First-principles data

Calculations on Hf3ZrO8 in P-4m2 with AM05 yield a calculated minimum direct band gap of 4.316 eV.
With PET-OMat-S (machine-learned potential), we obtain for cubic PdNiAuZn in #216 a volume of 14.4 Å³/atom.
With BLYP, we obtain for CuAlNF in P3m1 a calculated band gap of 0.81 eV.
Calculations on Hf2TiC3 in P-3m1 with DFT-LDA yield a ΔEf of -0.95 eV atom⁻¹.
Calculations on monoclinic Ca2Bi2O5 in #14 with SCAN yield a conduction-band effective mass of 0.87 m₀.
Calculations on hexagonal titanium in #191 (pressurized to 2 GPa) with DFT (PBE) (remark: without LO-TO splitting) yield a highest Γ-point phonon frequency of 223 cm-1.
Calculations on orthorhombic AlB7N8 in #44 with DFT-LDA (remark: doubtful: it includes the strain energy of another functional's geometry) yield a ΔEf of -1.24 eV atom⁻¹.
Calculations on AgFeO2 in C2/m with DFT (PBEsol) yield a magnetization M of 0.00 Bohr magnetons per atom.
With DFT (PBEsol), we obtain for rhombohedral InGaO3 in #161 (uniaxially strained by +3% along [0001]) a mean lateral strain ε_lat of -0.623 %.
Calculations on CdI2-type platinum(IV) selenide with DFT-LDA yield a density of states N(E) averaged over approximately EF ± 0.2 eV of 0.242 states/eV per atom.
Calculations on CsGaOSe in Pmm2 with r2SCAN+D4 yield a density of states N(E) averaged over approximately EF ± 0.2 eV of 0.118 states/eV per atom.
With HSE03, we obtain for La2Mn2O7 in Fd-3m a largest local spin magnetic moment μ_spin of 2.745 Bohr magnetons.